Compound  Case  Functional  Remark  O 1s binding energy shift in the initial-state approximation, relative to the O mean in the pristine film [eV]  O 1s binding energy shift in the initial-state approximation, relative to the same atom without the defect [eV]
amorphous oxide of In and Zn in the atomic ratio 2:1  O atom (bonded to 4 In and 1 Zn; 2.26 Å from the defect) at an O vacancy (charge +2; the missing O was bonded to 3 In; nearest metals In at 1.9 Å, In at 2.2 Å, In at 2.5 Å, In at 3.0 Å and In at 3.2 Å)  DFT-r2SCAN  not checked against measurements; a learned potential made the glass; without the cell's charged background, about 0.2 eV higher per unit of positive charge; with the core hole its sign may differ  0.40  0.33
amorphous oxide of In and Ga in the atomic ratio 1:5  O atom (of a hydroxyl; neighbours Ga at 1.92 Å (which has 5 O), In at 2.12 Å (5 O); H at 0.968 Å; 0.97 Å from the defect) at an O vacancy holding two H (charge +2; as one H on metal and a hydroxyl; the missing O was bonded to 3 Ga; nearest metals Ga at 1.9 Å, Ga at 1.9 Å, Ga at 3.1 Å, Ga at 3.8 Å and Ga at 3.9 Å)  DFT-r2SCAN  not checked against measurements; a learned potential made the glass; without the cell's charged background, about 0.2 eV higher per unit of positive charge; with the core hole its sign may differ  1.31  1.79
amorphous oxide of Ga and Zn in the atomic ratio 2:1  O atom (bonded to 3 Ga; 2.70 Å from the defect) at an O vacancy with one H 2.6 Å away (charge -1; as H on metal; the missing O was bonded to 3 Ga; the metals nearest to the vacant site are Ga at 1.4 Å, Ga at 1.6 Å, Ga at 2.2 Å, Ga at 3.4 Å and Zn at 3.4 Å)  DFT-r2SCAN  not checked against measurements; a learned potential made the glass; metals trap two of the electrons; without the cell's charged background, about 0.2 eV higher per unit of positive charge; with the core hole its sign may differ  -0.73  -0.20
am-In2O3  O atom (bonded to 4 In; 3.39 Å from the defect) at an O vacancy holding one H (charge +1; as H on metal; the missing O was bonded to 3 In; nearest metals In at 2.1 Å, In at 2.2 Å, In at 2.3 Å, In at 3.1 Å and In at 3.2 Å)  DFT-r2SCAN  not checked against measurements; a learned potential made the glass; without the cell's charged background, about 0.2 eV higher per unit of positive charge; with the core hole its sign may differ  0.23  0.02
amorphous mixed oxide of indium, gallium and zinc in the atomic proportions 1:3:2  O atom (bonded to 2 Ga and 1 Zn; 3.76 Å from the defect) at interstitial H (charge -1; as a hydroxyl; nearest metals Ga at 2.4 Å, Ga at 2.7 Å, Ga at 2.7 Å, Zn at 2.7 Å and Zn at 2.7 Å)  DFT-r2SCAN  not checked against measurements; a learned potential made the glass; metals trap two of the electrons, and in HSE06 such forms are almost never as stable as charge +1; includes a lasting rearrangement of the glass; without the cell's charged background, about 0.2 eV higher per unit of positive charge; with the core hole its sign may differ  0.08  -0.05
am-Ga2O3  O atom (bonded to 3 Ga; 2.64 Å from the defect) at an O vacancy holding two H (charge +2; as one H on metal and a hydroxyl; the missing O was bonded to 3 Ga; nearest metals Ga at 1.7 Å, Ga at 2.1 Å, Ga at 2.9 Å, Ga at 3.3 Å and Ga at 3.4 Å)  DFT-r2SCAN  not checked against measurements; a learned potential made the glass; without the cell's charged background, about 0.2 eV higher per unit of positive charge; with the core hole its sign may differ  0.20  0.41
amorphous mixed oxide of indium, gallium and zinc in the atomic proportions 2:3:1  O atom (bonded to 3 Ga; 2.36 Å from the defect) at interstitial H (charge -1; as H on metal; nearest metals Ga at 1.7 Å, In at 1.9 Å, Ga at 2.8 Å, Ga at 3.0 Å and Ga at 3.0 Å)  DFT-r2SCAN  not checked against measurements; a learned potential made the glass; usually not the lowest form at this charge; without the cell's charged background, about 0.2 eV higher per unit of positive charge; with the core hole its sign may differ  0.41  -0.26
amorphous mixed oxide of indium, gallium and zinc in the atomic proportions 3:2:1  O atom (bonded to 1 In and 2 Ga; 3.15 Å from the defect) at an O vacancy holding one H (charge -1; as H on metal; the missing O was bonded to 2 In, 1 Ga and 1 Zn; nearest metals Ga at 1.9 Å, Zn at 2.1 Å, In at 2.2 Å, In at 2.4 Å and In at 3.6 Å)  DFT-r2SCAN  not checked against measurements; a learned potential made the glass; it may ionize in a larger cell; metals trap two of the electrons, and in HSE06 such forms are almost never as stable as charge +1; without the cell's charged background, about 0.2 eV higher per unit of positive charge; with the core hole its sign may differ  -0.21  -0.02